Simulation summary

r²SCAN predicts that monoclinic Ag<sub>4</sub>SF<sub>2</sub> (space group P2/m) has a unscreened plasma energy of free electrons of 2.19 eV, a least unscreened plasma energy over polarisations of 0.60 eV, a sunlight absorbed by an opaque piece of 71 %, a daylight through a 10 nm film of 68 %, a width of hyperbolic range of 0.25 eV and a mean interband ε2 from 800 to 2500 nm of 6.0.

r²SCAN gives tetragonal MgMn<sub>2</sub>Ni<sub>9</sub> (space group P4/mmm) a unscreened plasma energy of free electrons of 4.74 eV, a least unscreened plasma energy over polarisations of 4.48 eV, a lowest plasmon of 10.93 eV, a plasmonic quality −ε1/ε2 at 633 nm of 0.06, a sunlight absorbed by an opaque piece of 36 % and a daylight through a 10 nm film of 17 %.

r²SCAN predicts that Zr3C2N (space group I4/mmm) has a unscreened plasma energy of free electrons of 5.35 eV, a least unscreened plasma energy over polarisations of 5.28 eV, a lowest plasmon of 15.81 eV, a sunlight absorbed by an opaque piece of 53 %, a daylight through a 10 nm film of 48 % and a width of hyperbolic range of 0.00 eV.

r²SCAN predicts that VW2Mo (space group P4/mmm) has a unscreened plasma energy of free electrons of 6.62 eV, a least unscreened plasma energy over polarisations of 6.55 eV, a lowest plasmon of 15.49 eV, a plasmonic quality −ε1/ε2 at 633 nm of 0.08, a sunlight absorbed by an opaque piece of 36 % and a daylight through a 10 nm film of 19 %.

r²SCAN gives RhPt (space group C2/m) a unscreened plasma energy of free electrons of 7.79 eV, a least unscreened plasma energy over polarisations of 6.89 eV, a plasmonic quality −ε1/ε2 at 633 nm of 1.2, a sunlight absorbed by an opaque piece of 17 %, a daylight through a 10 nm film of 13 % and a width of hyperbolic range of 0.00 eV.

r²SCAN predicts that rhombohedral Ti<sub>5</sub>N<sub>3</sub>H<sub>2</sub> (space group R-3m) has a unscreened plasma energy of free electrons of 2.88 eV, a least unscreened plasma energy over polarisations of 2.73 eV, a lowest plasmon of 4.45 eV, a width of clear window above plasmon of 0.00 eV, a plasmonic quality −ε1/ε2 at 633 nm of 0.14 and a sunlight absorbed by an opaque piece of 39 %.

r²SCAN gives Sr3Cu4Ga4 (space group I-43m) a unscreened plasma energy of free electrons of 3.83 eV, a lowest plasmon of 11.71 eV, a plasmonic quality −ε1/ε2 at 633 nm of 0.13, a sunlight absorbed by an opaque piece of 40 %, a daylight through a 10 nm film of 24 % and a mean interband ε2 from 800 to 2500 nm of 29.

r²SCAN predicts that tetragonal Y<sub>4</sub>TlIn<sub>3</sub> (space group P4/mmm) has a unscreened plasma energy of free electrons of 3.67 eV, a least unscreened plasma energy over polarisations of 3.43 eV, a lowest plasmon of 12.10 eV, a plasmonic quality −ε1/ε2 at 633 nm of 0.18, a sunlight absorbed by an opaque piece of 39 % and a daylight through a 10 nm film of 19 %.

r²SCAN gives TaPd15Sn4 (space group P4/mmm) a unscreened plasma energy of free electrons of 1.99 eV, a least unscreened plasma energy over polarisations of 1.35 eV, a plasmonic quality −ε1/ε2 at 633 nm of 0.24, a sunlight absorbed by an opaque piece of 37 %, a daylight through a 10 nm film of 15 % and a width of hyperbolic range of 0.00 eV.

r²SCAN predicts that monoclinic Ag<sub>2</sub>Au<sub>4</sub>Zn<sub>5</sub> (space group P2/m) has a unscreened plasma energy of free electrons of 6.26 eV, a least unscreened plasma energy over polarisations of 5.37 eV, a plasmonic quality −ε1/ε2 at 633 nm of 1.2, a sunlight absorbed by an opaque piece of 22 %, a daylight through a 10 nm film of 25 % and a width of hyperbolic range of 0.00 eV.

r²SCAN predicts that tetragonal CaNiAs (space group I4<sub>1</sub>md) has a unscreened plasma energy of free electrons of 3.78 eV, a lowest plasmon of 14.72 eV, a plasmonic quality −ε1/ε2 at 633 nm of 0.56, a sunlight absorbed by an opaque piece of 50 %, a daylight through a 10 nm film of 45 % and a width of hyperbolic range of 0.00 eV.

r²SCAN predicts that Ba2Ag2Zn3 (space group C2/m) has a unscreened plasma energy of free electrons of 3.48 eV, a least unscreened plasma energy over polarisations of 2.32 eV, a lowest plasmon of 8.15 eV, a plasmonic quality −ε1/ε2 at 633 nm of 0.69, a sunlight absorbed by an opaque piece of 37 % and a daylight through a 10 nm film of 40 %.